DFT results

Crystal, Space group, System, Functional, Theoretical Kane energy at the minimum direct band gap [eV]
Ga2As2H2ICl, "P3m1, no. 156", -, r²SCAN, 1.20
In2HgSe2, "P-6m2, no. 187", -, r²SCAN, 3.56
BeMg19Se20, "P3m1, no. 156", "gap: G0W0, wavelength: 589, thickness: 500", r²SCAN, 0.06
TiMgRb3Br9, "P-31m, no. 162", -, r²SCAN, 0.00
GaAsHI, "P3m1, no. 156", -, r2SCAN+rVV10, 2.15
Ba16GeO17, "P21/m, no. 11", -, r2SCAN+rVV10, 0.09
CdCuK2SiAs3, "Pm, no. 6", -, r²SCAN, 0.00
Au3GdO6, "P-3m1, no. 164", "gap: HSE06, wavelength: 589, thickness: 500", r²SCAN, 0.46
W15Te6Se10S14, "P3, no. 143", -, r²SCAN, 0.03
ordered Na2Ga0.5Al0.5TaO5, "Pmc21, no. 26", "gap: HSE06, wavelength: 1550, thickness: 500", r²SCAN, 0.00
SrSb2Te10, "C2221, no. 20", -, r²SCAN, 0.08
AlSbO4, Cmm2, "gap: G0W0, wavelength: 589, thickness: 500", r²SCAN, 0.00